## α-cristobalite SiO2(101) surface with 4.9 single silanol groups per nm², band of the Si-H stretch of SiH bonded to two N and O (one mode per cell) at the reacting site after the step Hf-O-H* + SiH(NMe2)3 → Hf-O-SiH(NMe2)2* + HNMe2 (earlier: HfCl4 binds at O-H and loses Cl as HCl, then H2O replaces the grafted group's Cl with OH, releasing HCl (three times)), simulation cell of 1.6 nm²
r²SCAN+rVV10 results
remark: not checked against measurements; the product may have lower forms
I_IR per cell (E ⊥ surface): 55 km/mol

## hydroxylated monoclinic HfO2(-111), with 2.3 terminal OH and 2.3 bridging OH per nm², band of the Al-C stretch of CH3 bonded to Al and Hf (mixed with the Al-O stretch of OH bonded to Al and Hf; one mode per cell) at the reacting site after the step O-H* + AlMe3 → O-AlMe2* + CH4, 1.3 nm² cell
r²SCAN+rVV10 results
remark: not checked against measurements; the product may have lower forms
I_IR per cell (E ⊥ surface): 1.2 km/mol

## a-InGaZnO4 terminated by OH at an areal density of 6.9 nm⁻², band of the symmetric C-H stretch of CH3 bonded to C (one mode per cell) at the reacting site before the step O-H* + O-ZnEt* → (O)2Zn* + C2H6 (earlier: ZnEt2 binds at O-H and loses Et as C2H6), simulation cell of 1.2 nm²
rev-vdW-DF2 results
remark: not checked against measurements; one small patch, and a learned potential made the glass
I_IR per cell (E ⊥ surface): 7.3 km/mol

## bare Si0.5Ge0.5(001)-2×1, band of the antisymmetric deformation of GeH3 bonded to Si (2 modes per cell) at the reacting site after the step GeH4(g) → GeH3* + H* (at the two atoms of one dimer (bare Si and bare Si)), simulation cell of 2.5 nm²
PBEsol results
remark: not checked against measurements; the product may have lower forms
I_IR per cell (E ⊥ surface): 1.1 km/mol

## β-Si3N4(0001) with 6.0 NH2 and 6.0 NH per nm², band of the antisymmetric deformation of CH3 bonded to N (8 modes per cell) at the reacting site before the step N-Hf(NH2)(NMe2)2* + NH3 → N-Hf(NH2)2(NMe2)* + HNMe2 (earlier: Hf(NMe2)4 binds at N-H and loses NMe2 as HNMe2, then NH3 replaces the grafted group's NMe2 with NH2, releasing HNMe2), 1.5 nm² cell
rev-vdW-DF2 results
remark: not checked against measurements
I_IR per cell (E ⊥ surface): 8.3 km/mol

## Si(111), with one CH3 on each top Si atom, band of the antisymmetric deformation of CH3 bonded to Si (18 modes per cell), 1.2 nm² cell
r²SCAN+rVV10 results
remark: not checked against measurements
I_IR per cell (E ⊥ surface): 0.0 km/mol

## AlN(10-10) with 1 ML NH2 atop surface Al and 1 ML H atop surface N (one per site), band of the antisymmetric Hf-N stretch of NH2 bonded to Hf (2 modes per cell) at the reacting site before the step N-H* + N-Hf(NH2)3* → (N)2Hf(NH2)2* + NH3 (earlier: HfCl4 binds at N-H and loses Cl as HCl, then NH3 replaces the grafted group's Cl with NH2, releasing HCl (three times)), simulation cell of 0.9 nm²
PBEsol results
remark: not checked against measurements; another conformer than in r2SCAN+rVV10; less sure, as it couples to atoms that were held; rough, from few k-points
IR intensity per cell summed over both in-plane directions: 360 km/mol

## bare Ru(0001), band of the umbrella of CH3 bonded to N (mixed with the antisymmetric deformation of CH3 bonded to N; 10 modes per cell) at the reacting site after the step Ta(NMe2)5 → Ta(NMe2)4* + NMe2*, 1.0 nm² cell
rev-vdW-DF2 results
remark: not checked against measurements; the product may have lower forms
I_IR per cell (E ⊥ surface): 4.2 km/mol

## pristine Mo(110) slab, band of the antisymmetric C-H stretch of CH3 bonded to N (2 modes per cell) at the reacting site after the step SiMe3(NMe2) → SiMe3* + NMe2*, simulation cell of 1.1 nm²
PBEsol results
remark: not checked against measurements; the product may have lower forms
I_IR per cell (E ⊥ surface): 2.3 km/mol

## pristine (0001) facet of alpha-Al2O3, band of the Hf-Cl stretch of Cl bonded to Hf (mixed with the motion of the slab's own bonds; 2 modes per cell) at the reacting site before the step HfCl3* → HfCl2* + Cl* (earlier: HfCl4 dissociates at its bond to Cl), simulation cell of 1.4 nm²
r²SCAN+rVV10 results
remark: not checked against measurements; other bonds also changed, which the equation doesn't show; less sure, as it couples to atoms that were held
I_IR per cell (E ⊥ surface): 26 km/mol

## fully passivated Ge(100)-2×1 with one SH on each dimer atom along one side of the row and one H on each along the other, band of the rock of CH3 bonded to N (the 2nd highest in wavenumber of 3 such; 3 modes per cell) at the reacting site after the step S-H* + Hf(NMe2)4 → S-Hf(NMe2)3* + HNMe2, simulation cell of 1.3 nm²
r²SCAN+rVV10 results
remark: not checked against measurements; the product may have lower forms
I_IR per cell (E ⊥ surface): 5.3 km/mol

## pristine Ir(111) slab, band of the rock of CH3 bonded to C (mixed with the bend of CH bonded to two C and Ir; 3 modes per cell) at the reacting site after the step Pt(MeCp)Me3 → Pt(MeCp)Me2* + Me*, simulation cell of 1.0 nm²
PBEsol results
remark: not checked against measurements; other bonds also changed, which the equation doesn't show; the product may have lower forms
I_IR per cell (E ⊥ surface): 0.6 km/mol